Compound & Space group & Case & Theory & Result \\
\hline
La$_3$Ac$_4$Te$_8$ (lanthanum actinium telluride) & #139 & - & r2SCAN+rVV10 & calculated density 6.84 g/cm³; energy relative to the most stable decomposition products 37 meV per atom; E$_{coh}$ 5.02 eV atom⁻¹; Fermi-level density of states 0.45 per eV per atom \\
BiAlGaInSb$_2$ & #156 & - & r2SCAN meta-GGA & magnetic moment 0.00 μB/atom \\
Cs2Cl & P-3m1 & - & vdW-DF3-opt2 & E$_f$ -1.38 eV atom⁻¹ \\
Zr$_3$SiO$_8$ & #121 & (112) surface & r2SCAN meta-GGA & surface energy γ 1.54 J/m² \\
Cu$_4$Ti$_{11}$S$_{24}$ (copper titanium sulfide) & #148 & - & r2SCAN meta-GGA & volume 18.3 Å^3/atom \\
GeMoO$_4$ & #65 & - & r2SCAN meta-GGA & E$_f$ -1.91 eV atom⁻¹ \\
intermetallic BaCa$_2$LaIr & #123 & - & r2SCAN meta-GGA & magnetic moment 0.00 μB/atom \\
Ta$_2$Ti$_2$GaScO$_{12}$ & #35 & - & r2SCAN meta-GGA & magnetic moment 0.00 μB/atom \\